Simulation summary

According to PBEsol on HSE06 geometries, a Ni atom occupying a Ti lattice site (Ni_Ti) in anatase titanium dioxide (charge +1, spin 1/2, about Cs symmetry, nucleus: Ti with 6 O at 1.81 to 2.17 Å, 2.17 Å from the atom with the most spin) (remark: not checked against measurements; a lower, rearranged state exists) has a quadrupole coupling eQVzz/h of ⁴⁷Ti of 28.5 MHz.